Calculated properties

- LaBiGa$_{2}$O$_{6}$ (space group P$\bar{3}$m1, no. 164), at the lattice parameters of LaBiAl$_{2}$O$_{6}$: PBEsol0 theoretical band gap 3.80 eV
- cubic perovskite SrHfO$_{3}$: GW (G₀W₀@LDA) theoretical band gap 5.73 eV [experiment: band gap = 6.1 eV (cubic perovskite)]
- HfNb$_{5}$CN$_{5}$ (space group P3m1, no. 156), P = 12 GPa: GGA-PBEsol theoretical band gap 0.00 eV
- TaNb$_{3}$N$_{4}$ (space group Pmm2, no. 25): SCAN theoretical band gap 0.58 eV
- Ga$_{4}$P$_{2}$AsSb (space group Pmm2, no. 25), -2% (100) biaxial strain: r2SCAN0 theoretical band gap 2.09 eV
- PbGeSi$_{2}$O$_{8}$ (space group P3m1, no. 156): HSE theoretical band gap 2.55 eV
- GaAl$_{7}$As$_{8}$ (space group P$\bar{4}$m2, no. 115), +2% (001) biaxial strain: GGA-PBEsol theoretical band gap 1.12 eV
- wurtzite MgO (space group P6$_{3}$mc, no. 186): r²SCAN theoretical band gap 4.09 eV [experiment: MgO (magnesia, Fm-3m): band gap = 7.8 eV]
- HfSiO$_{4}$ (space group Cmmm, no. 65), P = 5 GPa: GW (G₀W₀@PBE) theoretical band gap 3.82 eV [experiment: HfSiO4 (amorphous) at ambient pressure: band gap = 6.0 eV]
- ZrSn$_{3}$Se$_{8}$ (space group P$\bar{3}$m1, no. 164), [1$\bar{1}$00] axis strained uniaxially by +1.5%: PBE+D3(BJ) theoretical band gap 0.00 eV
- WSTe (space group P1, no. 1): PBE+D3(BJ) theoretical band gap 0.86 eV
- KAuS$_{5}$ (space group Ibam, no. 72), shear strain of +1.2% between the [010] and [001] directions: HSE06@PBE theoretical band gap 2.59 eV
- In$_{2}$S$_{3}$ (space group P6$_{1}$, no. 169), at the lattice parameters of In$_{2}$Se$_{3}$: GGA-PBE theoretical band gap 1.67 eV [experiment: unstrained In2S3 (β, I41/amd): band gap = 2.0 eV (direct)]
- AlBP2 (space group P3m1), -2% biaxial strain in the (0001) plane: GGA-PBEsol (remark: doubtful: the gap is so narrow that the bands may be crossed or inverted) theoretical band gap 0.05 eV
- ZrGeO$_{4}$ (space group Cmmm, no. 65): HSE06@PBE theoretical band gap 3.23 eV
- HfZr$_{2}$TiO$_{8}$ (space group Cm, no. 8), -0.75% (010) biaxial strain: r²SCAN theoretical band gap 3.34 eV
- YScSi$_{2}$O$_{7}$ (space group C2, no. 5), [100] axis strained uniaxially by +1%: GGA-PBEsol theoretical band gap 4.72 eV
- NaMgHBr2 (space group Pmmm), at 1 GPa: GW (G₀W₀@PBE) theoretical band gap 5.75 eV
- CsI (space group Fm$\bar{3}$m, no. 225), -1.5% (001) biaxial strain: GW (G₀W₀@PBE) theoretical band gap 5.97 eV [experiment: unstrained CsI (Pm-3m): band gap = 6.1 eV (300 K, Tl-activated scintillator)]
- Hf$_{2}$TiS$_{6}$ (space group P$\bar{3}$m1, no. 164), +1.6% (0001) biaxial strain: PBE+D3(BJ) theoretical band gap 0.29 eV
- In$_{2}$GaN$_{3}$ (space group P$\bar{3}$m1, no. 164), +1.5% (10$\bar{1}$0) biaxial strain: PBE0@PBE theoretical band gap 2.12 eV
- SnGe$_{4}$Te$_{5}$ (space group Cm, no. 8), +1.2% (001) biaxial strain: GGA-PBE theoretical band gap 0.49 eV
- Ga$_{7}$As$_{6}$Sb (space group I$\bar{4}$m2, no. 119), +1.6% (001) biaxial strain: GGA-PBEsol (remark: doubtful: the gap is so narrow that the bands may be crossed or inverted) theoretical band gap 0.04 eV
- MgCd$_{7}$Se$_{3}$Te$_{5}$ (space group Cm, no. 8): PBE+D3(BJ) theoretical band gap 0.60 eV